DFT results

Q: What does DFT (r2SCAN) give for a (001)-oriented S₂SiZn₂ surface [Cm, monoclinic] (remark: may be polar)?
A: The surface energy is 0.93 J/m².